According to r²SCAN, an O atom (bonded to 1 In, 1 Ga and 1 Zn; 3.24 Å from the defect) at an O vacancy (charge +2; the missing O was bonded to 1 In and 2 Ga; nearest metals In at 2.4 Å, Ga at 2.4 Å, Zn at 2.7 Å, Zn at 2.8 Å and Zn at 3.0 Å) in amorphous In-Ga-Zn oxide (In:Ga:Zn = 1:2:1) (remark: such values missed their lab check; a learned potential made the glass) has a ¹⁷O C_Q of -3.86 MHz and a ηQ of 0.89.

At the ωB97M-V/C-PCM//B3LYP-D4 level, the aqueous reaction HF + H16GeSi9 (SMILES [SiH2]1[SiH]2[SiH2][SiH]3[SiH2][SiH]1[SiH2][SiH]([SiH2]2)[GeH2]3) → H17FGeSi9 (SMILES F[SiH]1[SiH2][SiH]2[SiH2][SiH]([GeH3])[SiH2][SiH]([SiH2]1)[SiH2]2) (1 M undissociated species in pure water, implicit solvent only) (remark: checked against only a few measurements) shows a ΔG of reaction (25 °C) of -42.1 kJ/mol.

According to RPBE ΔSCF on r2SCAN+rVV10 geometries, a Cl atom (bonded to Mo, and to Al of the surface; one of 4 alike) of intact adsorbed MoCl5 on bare Al(111) surface (adsorbate coverage of 0.91 per nm²) (remark: its lab check passed, but had no case like this; may be in another magnetic state) has a Cl 2p3/2 binding energy (referenced to the Fermi level, calibrated to one measured line) of 198.06 eV.

According to ωB97X-D3(BJ), gaseous SbMe2(NHtBu)⁺ (doublet, cation of: (tert-butylamido)dimethylantimony) has a length of the shortest bond between central Sb and ligand C of 2.111 Å, a maximum Sb–C distance (central atom to ligand) of 2.118 Å, an internuclear separation R(Sb–N) of 1.991 Å, a C–Sb–C valence angle of 103 degrees, a smallest angle subtended at antimony by its carbon and nitrogen neighbours of 98 degrees and a largest carbon–antimony–nitrogen bond angle of 105 degrees.

According to LAK on r2SCAN geometries, an O atom (bonded to 2 In and 1 Zn; 2.95 Å from the defect) at interstitial H (charge -1; as a hydroxyl; nearest metals Zn at 2.3 Å, Zn at 2.4 Å, In at 3.0 Å, Ga at 3.0 Å and In at 3.0 Å) in amorphous InGaZnO4 (cooled at 270 K/ps) (remark: such values missed their lab check; a learned potential made the glass; metals trap two of the electrons, and in HSE06 such forms are almost never as stable as charge +1) has a ¹⁷O C_Q of 4.10 MHz.

According to rev-vdW-DF2, the elementary step *SiBr3I → *SiBr2I + *Br on tetragonal-phase MoSi2(110) with mixed Mo/Si termination (remark: this method missed its lab check; the barrier may be too low, as DFT didn't follow the whole path) has a transition-state energy relative to the adsorbed reactant of 0.31 eV and an apparent activation energy relative to the gas-phase reactant of -2.45 eV.

According to r2SCAN+rVV10, a tetragonal P4mm BaTiO3(001) ferroelectric capacitor with Pt(001) electrodes under short-circuit boundary conditions (17 cation planes thick, ending in BaO, fcc Pt strained to fit the film, abrupt single-domain model, with La in place of all the outermost cations at its top interface, polarized away from the top interface, reached by spontaneous reversal from the opposite polarity, at the interface that the polarization points away from) (remark: not checked against measurements) has a La(film)–Pt(electrode) contacts per unit interface area of 25.4 per nm², a d_min(La_film–Pt_electrode) of 3.34 Å and an average La(film)–Pt(electrode) contact distance of 3.35 Å.

At the r2SCAN+rVV10 level, the ligand transfer F* + Ga(NMe2)3 → NMe2* + GaF(NMe2)2, which hands NMe2 to a top Ga atom (originally bonded to 3 F and 2 O) on fluorinated β-Ga2O3(010) with 11.6×10¹⁴ F/cm² (1.37 nm^2 surface supercell) (remark: the surface is metastable, as it has a lower form) shows a N-Ga separation at the saddle point (bond formed in the reaction) of 1.92 Å, a Ga-F separation at the saddle point (bond formed in the reaction) of 1.86 Å, a r(Ga-N) at the TS, bond broken of 2.82 Å, a F-Ga distance at the transition state, a bond that the reaction breaks, shorter of two of 1.87 Å, a F–Ga distance at the saddle point, longer of two bonds broken by the reaction of 4.10 Å and a lower bound for the TS imaginary mode (magnitude) of 89 cm^-1.

According to G0W0@ωB97X-D3(BJ)//ωB97X-D3(BJ), gaseous RhBr(CO)2 (name: bromodicarbonylrhodium) (remark: not checked against measurements) has a binding energy of occupied level 1, counted from the highest, with levels of like energy grouped of 9.4 eV, a binding energy of occupied level 2, counted from the highest, with levels of like energy grouped of 9.5 eV, a binding energy of occupied level 3, counted from the highest, with levels of like energy grouped of 9.7 eV, a binding energy of occupied level 4, counted from the highest, with levels of like energy grouped of 10.7 eV, a binding energy of occupied level 5, counted from the highest, with levels of like energy grouped of 11.2 eV and a binding energy of occupied level 6, counted from the highest, with levels of like energy grouped of 11.2 eV.

At the HISS + one-dimensional multiphonon theory with HSE06 coupling level, the Ge-vacancy pair (Ge(Si)–V(Si)) in 4H-silicon carbide (both defect sites at hexagonal (h) Si positions, net magnetization 2 μB in charge state 0 and 3 μB in charge state -1, with charge state 0 in a metastable structure) (remark: the same atoms are lower as another defect; may be a broken-symmetry spin state; the pair isn't bound at some charges; other routes probably dominate; such values missed their lab check badly, and real capture can be far faster) shows a direct NMP hole capture cross section, 300 K, charge state -1 of 8e-23 cm².

At the optB88-vdW on rev-vdW-DF2 geometries level, an ordered monolayer of the phosphonic acid C7H9O3P (R-PO(OH)2 → RPO3H* + H*, R = benzyl, H* on a surface anion) on bare (0001)-oriented α-Al2O3 substrate (remark: this kind of calculation missed its lab check; at one density or more, protons moved, so the layer isn't quite the equation's product; at one density or more, the molecules pull a cation off the surface, and may etch it; at one density or more, includes a rearrangement of the surface) shows a packing density with the lowest energy per molecule among 2.56, 3.41 and 5.11 of 2.56 molecules/nm².

According to PBEsol (partly with r2SCAN force constants) + T-matrix and Boltzmann transport, interstitial Co in diamond cubic Si (space group Fd-3m) (charge +1, 2 unpaired electrons, no free-carrier scattering, 1e20 defects/cm³, 300 K, relaxation-time approximation) (remark: the same calculation in r2SCAN missed its lab check on dopants that give free carriers; leaves out scattering by the defect's spin or reorientation; sensitive to a small gap between the defect's levels) has an upper cutoff frequency for 50% of the cumulative phonon thermal conductivity of 1.5 THz and a phonon mean-free-path threshold below which 50% of heat conduction occurs of 1500 nm.

At the r²SCAN level, a Zn-site vacancy (V(Zn)) in zinc-blende ZnS (overall spin moment 0 μB when the defect charge is 0, 1 μB when it is -1) (remark: the spin is unsure; one charge is never the lowest (negative U); one vibration describes it poorly; less sure for a partly filled level; such values missed their lab check) shows an effective mode energy in charge state 0, one-dimensional 0/-1 configuration coordinate of 38 meV, an electron–phonon coupling strength (Huang–Rhys factor) in charge state -1, from the geometry of charge state 0 of 83 and an effective mode energy in charge state -1, one-dimensional 0/-1 configuration coordinate of 32 meV.

At the rev-vdW-DF2 level, the SnSSe/ZrS2 heterobilayer (SnSSe on top, ordered S-Sn-Se from the bottom) under interlayer sliding from AbC AbC to AbC BcA stacking (stacking notation starts at the bottom, capitals mark anions, common in-plane lattice imposed on the layers) (remark: not checked against measurements) shows an a-axis lattice constant of 3.706 Å, an electrostatic potential step change (top − bottom, in vacuum) of -6.1 mV and a switchable 2D polarization (half the absolute change in out-of-plane dipole moment per unit area) of 0.027 pC/m.

According to HSE06, Cl on O's site next to Ga on Zr's site in monoclinic ZrO2 (space group P21/c) (charge +1, spin 1/2, on the O site with 3 Zr at a mean 2.09 Å, about C1 symmetry, nucleus: O with 1 Ga at 2.07 Å and 3 Zr at 2.26 to 2.30 Å, 2.63 Å from the atom with the most spin) (remark: this charge is never the stable one) has a ¹⁷O isotropic hyperfine coupling constant of -1.56 MHz, an anisotropic ¹⁷O hyperfine coupling constant b (A∥ = a + 2b) of -3.72 MHz, a ¹⁷O CQ of -2.42 MHz, a quadrupolar asymmetry parameter ηQ of 0.28, a local spin population from Voronoi analysis of 0.019 electrons and a PAW-sphere p spin population of the atom of 0.018 electrons.

According to harmonic transition-state theory on rev-vdW-DF2, the reaction CH4* → CH3* + H* on Al/Cu-terminated η2-CuAl(001) (axes b < c < a) (remark: this method missed its lab check on barriers) has a log10 of the rate constant of the forward reaction in s⁻¹ at 200 °C of -3.2, a log10 of the rate constant of the forward reaction in s⁻¹ at 300 °C of -0.9, a log10 of the rate constant of the forward reaction in s⁻¹ at 400 °C of 0.7, a log10(k_rev/s⁻¹) at 300 °C, per site at unit coverages of -0.1 and a reactive sticking coefficient at 300 °C (log10) of -12.1.

At the LDA level, polar orthorhombic (Pca21) HfO2 with N on 1.56% of the anion sites and F on 1.56% of the anion sites (stress-free, Hf32O62NF cell, uniform polarization reversal with oxygen crossing the cation planes, through Pbcm) (remark: not checked against measurements) shows a barrier height for polarization switching of 159.6 meV per formula unit, an end-point energy difference of the switching path (final minus initial) at fixed dopant arrangement of 3.2 meV per formula unit and a spontaneous polarization Ps (half the switched charge along c) of 66.8 μC/cm².

According to transition-state theory on rev-vdW-DF2//r2SCAN+rVV10, the reaction O-H* + VCl4 → O-VCl3* + HCl (first ligand exchange) on alpha-cristobalite SiO2 (101) surface, single silanol coverage 4.9 /nm² (periodic surface cell, 1.63 nm²) (remark: r2SCAN+rVV10 missed its lab check on barriers) has a lg(r/s⁻¹) per free surface site, gas → TS, 1 Torr, 100 °C of -0.9, a lg(r/s⁻¹) per free surface site, gas → TS, 1 Torr, 200 °C of -0.7, a lg(r/s⁻¹) per free surface site, gas → TS, 1 Torr, 300 °C of -0.6, a lg(r/s⁻¹) per free surface site, gas → TS, 1 Torr, 400 °C of -0.5, a base-10 logarithm of the rate constant (s⁻¹) at 100 °C, with the adsorbed state as the initial state of 5.7 and a base-10 logarithm of the rate constant (s⁻¹) at 200 °C, with the adsorbed state as the initial state of 7.1.

At the r2SCAN+rVV10 level, a 3-atom Co cluster on bare CoSi2(111), ending in a Si-Co-Si trilayer (lowest form found, unreacted with the surface) (remark: this method missed its lab check; the flat form isn't level; the reference is hcp Co, though this method puts fcc lower) shows a formation energy per atom relative to the bulk metal of -0.04 eV.

At the PBEsol level, In diffusion within the Σ5 symmetric tilt grain boundary with (310) boundary plane and [001] tilt axis in fcc Rh (remark: the same calculation in r2SCAN missed its lab check; may depend on the cell's width) shows an activation energy Q for diffusion parallel to [001], incl. any defect formation of 2.09 eV, an activation energy Q for diffusion parallel to [1-30], incl. any defect formation of 2.36 eV, an activation energy difference relative to bulk diffusion, along the easiest direction of -1.68 eV and an activation energy in the easiest direction minus the bulk value, plus the segregation energy of -2.45 eV.

According to r2SCAN+rVV10, the band of the bend of OH bonded to Al (mixed with the Al-O stretch of OH bonded to Al; 3 modes per cell) at the reacting site before the step O-H* + SiMe3(NMe2) → O-SiMe3* + HNMe2 on AlN(10-10) fully covered with Al–OH and N–H groups (one adsorbate per top-layer Al or N) (supercell cross-section 0.9 nm²) (remark: not checked against measurements) has a per-cell infrared absorption intensity for light polarized normal to the surface of 23 km/mol.

At the optB88-vdW on rev-vdW-DF2 geometries level, an ordered monolayer of the carboxylic acid C5H10O2 (R-COOH → RCOO* + ½ H2, R = butyl) on theta-TaN(0001) terminated by Ta (packing density 5.38 molecules/nm², 2 per supercell) (remark: this kind of calculation missed its lab check; such changes were mostly too negative; noisy by about 0.05 eV; a carboxylate has bent over, and binds through its carbon too) shows a ΔWF upon coating of -1.66 eV.

According to RPBE//r2SCAN+rVV10, the reaction Mn(C2H5)* + Cl* + C2H6(g) → Mn(C2H5)2* + HCl(g) at a top Mn atom (originally bonded to 5 Cl) on MnCl2(10-14) (1.58 nm² cell) (remark: not checked against measurements; a state may be metastable) has an energy change on ligand uptake of 2.74 eV.

According to PW6B95-D3(BJ)//ωB97X-D3(BJ), the gas-phase protolysis Ni(CH2CHCH2)Cp + (CH3)2NNH2 → Ni(CH3N(CH3)NH)Cp + CH3CHCH2 (remark: the same calculation in ωB97M-V missed its lab check on transition metals' reaction enthalpies) has a ΔrH(298 K) of 11.2 kJ/mol.

At the r2SCAN+rVV10 level, the reaction NH2* → NH* + H* (decomposition of an adsorbed fragment; the group's H moves to a surface C atom that is bonded to its site) at the two atoms of one dimer (C-NH2 and bare C) on otherwise H-covered diamond(001)-2×1 (periodic surface cell, 1.01 nm²) shows a Bader charge of the reacting C atom at the transition state of -0.14 e, a Bader charge of the reacting N atom at the transition state of -0.87 e and a Bader charge of the reacting H atom at the transition state of 0.23 e.

According to rev-vdW-DF2//r2SCAN+rVV10, the reaction Hf(NMe2)2* + F* + HNMe2(g) → Hf(NMe2)3* + HF(g) at a top Hf atom (originally bonded to 6 F) on HfF4(-111) (1.78 nm^2 surface supercell) (remark: not checked against measurements; a state may be metastable) has an energy change on ligand uptake of 1.15 eV.

According to r²SCAN, a Si dangling bond (backed by three Si, a centre of the Pb family) near the interface of model 2 of the SiO2/Si(001) interface (1.1 Å into the Si from interface 1, total charge +1, reaction: Si-H → bare Si + H in a nearby bond) (remark: one path at one site in one model; the same calculation in HSE06 missed its lab check) has an activation energy of the reverse reaction of 0.69 eV.

According to RPBE + harmonic transition-state theory on rescaled rev-vdW-DF2 geometries and vibrations, diffusion of subsurface P toward the Si-terminated C54-TiSi2(111) surface (with a < b < c, P at 1.5 atoms/nm², initial state the most stable site at most 2.15 Å beneath the surface, final state the most stable surface site) (remark: not checked against measurements; the clean surface is partly reconstructed; a host atom moved far off its site; metastable, as a structure with a displaced host atom lies over 1 eV lower; the saddle leads to a state with a displaced host atom) has a log₁₀ rate constant (s⁻¹) at 200 °C of 6.0, a log₁₀ rate constant (s⁻¹) at 300 °C of 7.2 and a log₁₀ rate constant (s⁻¹) at 400 °C of 8.0.

At the rev-vdW-DF2 level, an ordered monolayer of the carboxylic acid C12H22O2 (R-COOH → RCOO* + H*, R = undec-10-enyl, H* on a surface anion) on bare (001) surface of the monoclinic polymorph of WO3 (packing density 3.69 molecules/nm², 2 per supercell) (remark: not checked against measurements; protons moved, so the layer isn't quite the equation's product) shows a reaction energy per molecule relative to the uncoated surface and gas-phase molecules (negative = favorable) of -2.05 eV and an energy change per unit area on reaction of the gas with the uncoated surface (negative if energy is released) of -7.6 eV/nm².

At the r2SCAN on HSE06 geometries level, the F-Y pair (F(O)–Y(Zr)) in ordered Hf0.5Zr0.5O2 (space group Pc, #7) (polar orthorhombic phase, Hf and Zr in alternate (001) planes, charge -1, spin 1/2, on the O site with 1 Hf and 2 Zr at a mean 2.11 Å, about C1 symmetry, nucleus: F with 1 Zr at 2.19 Å, 1 Hf at 2.21 Å and 1 Y at 2.34 Å, part of the defect, 2.19 Å from the atom with the most spin) (remark: this charge is never the stable one; in a test radical the isotropic part was over 25% off the all-electron value) shows an isotropic ¹⁹F hyperfine coupling constant of 5.11 MHz and an anisotropic hf coupling A_aniso of ¹⁹F (A∥ = A_iso + 2A_aniso) of 8.35 MHz.

According to rev-vdW-DF2//r2SCAN+rVV10, the reaction N-H* + W(NtBu)2(NMe2)2 → N-W(NtBu)(NHtBu)(NMe2)2* (addition across a double bond) on (0001) face of β-Si3N4 bearing 6.0 NH2 and 6.0 NH per 100 Å² (slab area 1.50 nm² per cell) (remark: not checked against measurements) has a ΔE_ads of the pre-reaction complex (negative when bound) of -0.71 eV, a reaction energy relative to the separated reactants of 0.20 eV and a ΔE_rxn relative to the separated reactants, best site found of -0.11 eV.

According to r2SCAN on HSE06 geometries, the Fe-In pair (Fe(Ga)–In(Ga)) in alpha-gallium nitride (charge 0, spin 5/2, about Cs symmetry, nucleus: Ga with 4 N at 1.94 to 1.95 Å, 3.24 Å from the atom with the most spin, mean of 2 alike) (remark: the isotropic part lacks core polarization; in a test radical the isotropic part was over 25% off the all-electron value) has a ⁶⁹Ga isotropic hyperfine coupling of 7.41 MHz and a Ga-69 dipolar hyperfine constant A_dip (A∥ = A_iso + 2A_dip) of 0.97 MHz.